{"compound": "CuIn2", "space_group": "P4/nmm", "method": "DFT (LDA)", "remark": "doubtful: it includes the strain energy of another functional's geometry", "energy of formation [eV per atom]": 0.06}
{"compound": "Ba2Cu3Ga", "space_group": "Pmm2", "method": "r2SCAN+SOC", "energy of formation [eV per atom]": -0.09}
{"compound": "Al5P3AsSb", "space_group": "R3m", "method": "DFT (LDA)", "remark": "doubtful: it includes the strain energy of another functional's geometry", "energy of formation [eV per atom]": -0.43}
{"compound": "InMgPdRu", "space_group": "F-43m", "method": "DFT-PBEsol", "energy of formation [eV per atom]": -0.30}
{"compound": "CuPtRhTa", "space_group": "F-43m", "method": "DFT-r2SCAN", "energy of formation [eV per atom]": -0.46}
{"compound": "Cs2SrCdCl6", "space_group": "Fm-3m", "method": "r2SCAN+D4", "energy of formation [eV per atom]": -2.25}
{"compound": "AsMg2Sb3Sr4", "space_group": "Cm", "method": "r2SCAN+rVV10", "remark": "doubtful: it includes the strain energy of another functional's geometry", "energy of formation [eV per atom]": -1.15}
{"compound": "KCoSe2", "space_group": "R3m", "method": "DFT-PBEsol", "energy of formation [eV per atom]": -0.60}
{"compound": "Hf3C2N", "space_group": "I4/mmm", "method": "DFT-HSE06", "remark": "doubtful: it includes the strain energy of another functional's geometry", "energy of formation [eV per atom]": -1.43}
{"compound": "Mg3ZnO4", "space_group": "C2/m", "method": "DFT (LDA)", "remark": "doubtful: it includes the strain energy of another functional's geometry", "energy of formation [eV per atom]": -2.76}
{"compound": "InSnTe3", "space_group": "P-31m", "method": "DFT (LDA)", "energy of formation [eV per atom]": -0.14}
{"compound": "ISeY", "space_group": "Pmmn", "method": "r2SCAN+rVV10", "energy of formation [eV per atom]": -2.10}
{"compound": "Cs2HgSe2", "space_group": "I4/mmm", "method": "DFT-r2SCAN", "energy of formation [eV per atom]": -1.03}
{"compound": "AsHgLaO", "space_group": "P4/nmm", "method": "DFT-HSE06", "energy of formation [eV per atom]": -1.77}
{"compound": "AgMgNaS4Sn", "space_group": "I-4", "method": "DFT-r2SCAN", "energy of formation [eV per atom]": -0.91}
{"compound": "GaInO2", "space_group": "P3m1", "method": "r2SCAN+D3(BJ)", "energy of formation [eV per atom]": -1.38}